At the ωB97X-D3(BJ) level, the exchange reaction NbH2F3(g) + AlH3(g) → NbH3F2(g) + AlH2F(g) shows a r(Nb–F) of the reacting bond in the first reactant of 1.86 angstrom, a first-reactant Mayer bond order for the Nb–F bond that undergoes reaction of 0.97, a Hirshfeld atomic charge on niobium in reactant 1 of 0.95 e, a bond distance d(Al–H) (reactant 2, reacting bond) of 1.59 angstrom, a Mayer bond order of the reacting Al-H bond in the second reactant of 0.95 and a Hirshfeld charge on Al in the second reactant of 0.49 e.